Calculations on C6H8N10S2Zn (P-1, #2) with r2SCAN+rVV10 yield an elastic constant (C44) of 4.8 GPa, an elastic constant (C55) of 3.4 GPa, an elastic constant (C66) of 4.1 GPa, an elastic constant (C14) of 2.8 GPa, an elastic constant (C15) of 1.3 GPa and an elastic constant (C16) of 2.5 GPa.
Calculations on Na2PdH4 (I4/mmm, #139) with r2SCAN yield an elastic constant (C11) of 53.8 GPa, an elastic constant (C12) of 8.4 GPa, an elastic constant (C13) of 10.1 GPa, an elastic constant (C33) of 49.8 GPa, an elastic constant (C44) of 8.3 GPa and an elastic constant (C66) of 10.0 GPa.
Calculations on Y3Au4Zn2 (Amm2, #38) with r2SCAN yield an elastic constant (C11) of 115 GPa, an elastic constant (C12) of 85.6 GPa, an elastic constant (C13) of 86.1 GPa, an elastic constant (C22) of 141 GPa, an elastic constant (C23) of 75.7 GPa and an elastic constant (C33) of 138 GPa.
Calculations on Pb6LaO7Cl (C2/m, #12) with r2SCAN+rVV10 yield an elastic constant (C46) of -0.6 GPa.
Calculations on La4CS3 (P2/c) with r2SCAN yield an elastic constant (C46) of 20.0 GPa.
Calculations on BaCuBi3 (Pmn2_1, #31) with r2SCAN+rVV10 yield an elastic constant (C44) of 9.7 GPa, an elastic constant (C55) of 7.3 GPa and an elastic constant (C66) of 5.7 GPa.
With r2SCAN+rVV10, we obtain for Zr2Te4O11Cl2 (P-1, #2) an elastic constant (C44) of 22.1 GPa, an elastic constant (C55) of 38.4 GPa, an elastic constant (C66) of 30.0 GPa, an elastic constant (C14) of 5.1 GPa, an elastic constant (C15) of 8.0 GPa and an elastic constant (C16) of -12.8 GPa.
With r2SCAN, we obtain for Sr2Ir4GaGe3 (P-4m2, #115) an elastic constant (C11) of 203 GPa, an elastic constant (C12) of 99.3 GPa, an elastic constant (C13) of 108 GPa, an elastic constant (C33) of 189 GPa, an elastic constant (C44) of 55.3 GPa and an elastic constant (C66) of 60.9 GPa.